Calculated properties

cubic Ag1 Ni1 Te1 (F$\bar{4}$3m), constrained to the NiCuTe lattice by r2SCAN -> average DOS within approximately ±0.2 eV of the Fermi level 0.472 states/eV per atom, average band velocity magnitude at E$_{F}$ 6.657 10⁵ m/s, maximum spin magnetic moment on a single atom 0.000 Bohr magnetons, orientationally averaged unscreened plasma frequency 5.899 eV, ⟨ρλ⟩ (orientational average) 9.825 10⁻¹⁶ Ω m²
monoclinic Co2 Mn1 Ta2 V1 (C2/m) by PBEsol -> average DOS within approximately ±0.2 eV of the Fermi level 1.258 states/eV per atom, DOS spin polarization near E$_{F}$ -9.51 %, maximum spin magnetic moment on a single atom 0.753 Bohr magnetons
monoclinic Hf1 Se2 Sn1 Te2 (C2/m) by PBEsol -> average DOS within approximately ±0.2 eV of the Fermi level 0.411 states/eV per atom
Si4GeSn3 (Pmm2), +0.8% biaxial strain in the (010) plane by PBEsol -> average DOS within approximately ±0.2 eV of the Fermi level 0.056 states/eV per atom, strain energy per atom 1.385 meV atom⁻¹, average in-plane normal stress (+ tensile, − compressive) 1.081 GPa
L21 YPd$_{2}$Sn by AM05 -> average DOS within approximately ±0.2 eV of the Fermi level 0.512 states/eV per atom, average band velocity magnitude at E$_{F}$ 5.109 10⁵ m/s
trigonal In3 Ni2 (P$\bar{3}$m1), +2% (11$\bar{2}$0) biaxial strain by HSE06 -> average DOS within approximately ±0.2 eV of the Fermi level 0.277 states/eV per atom, average in-plane normal stress (+ tensile, − compressive) 3.222 GPa
tetragonal Nb1 Ni1 Pd1 Ta1 (P4mm) by AM05 -> average DOS within approximately ±0.2 eV of the Fermi level 0.632 states/eV per atom, average band velocity magnitude at E$_{F}$ 3.775 10⁵ m/s
cubic Ga1 Pd1 Ru1 Zr1 (F$\bar{4}$3m), constrained to the ZrRuCoGa lattice by HSE06 -> average DOS within approximately ±0.2 eV of the Fermi level 0.529 states/eV per atom, average band velocity magnitude at E$_{F}$ 5.020 10⁵ m/s
tetragonal Ag1 Cu2 I4 (P$\bar{4}$2m), -2.4% (001) biaxial strain by r2SCAN+SOC (remark: doubtful: the average over energy may be far from the value at the Fermi level itself, and can even change the other way) -> average DOS within approximately ±0.2 eV of the Fermi level 0.641 states/eV per atom
Au (Fm-3m), +1.5% uniaxial strain along [001] by OFR2 -> average DOS within approximately ±0.2 eV of the Fermi level 0.282 states/eV per atom, average band velocity magnitude at E$_{F}$ 13.59 10⁵ m/s, orientationally averaged unscreened plasma frequency 8.976 eV, ω$_{p}$ (basal plane) 8.975 eV, ω$_{p}$ ∥ c 8.979 eV, ⟨ρλ⟩ (orientational average) 8.404 10⁻¹⁶ Ω m² [experiment: unstrained Au (Fm-3m): plasma energy = 9 eV (approximate, Drude plasma energy), plasma energy = 8.7 eV, plasma energy = 9 eV]
Ti4NiZn (P4/mmm) by optB88-vdW -> average DOS within approximately ±0.2 eV of the Fermi level 0.867 states/eV per atom
tetragonal Al1 Ga1 Ru2 (P4/mmm), constrained to the Co$_{2}$GaAl lattice by PBEsol -> average DOS within approximately ±0.2 eV of the Fermi level 0.644 states/eV per atom, average band velocity magnitude at E$_{F}$ 5.377 10⁵ m/s, orientationally averaged unscreened plasma frequency 8.287 eV, ω$_{p}$ (basal plane) 8.322 eV, ω$_{p}$ ∥ c 8.215 eV, ⟨ρλ⟩ (orientational average) 5.383 10⁻¹⁶ Ω m²